crystal; space group; case; functional; result
BaPd2Al; P63/mmc, No. 194; -; AM05; volume per atom 23.2 A^3/atom
Cs2PbZnF6; Fm-3m; -; PET-MAD-S 1.6+D3(BJ) (machine-learned potential); volume per atom 17.9 A^3/atom
MnPt5; Cmmm, No. 65; +2% biaxial strain parallel to (010), zero out-of-plane strain; HSE06 hybrid DFT; calculated bandgap 0.00 eV
PbZnSSe; P3m1, No. 156; -; HSE06 hybrid DFT; calculated smallest direct gap 2.020 eV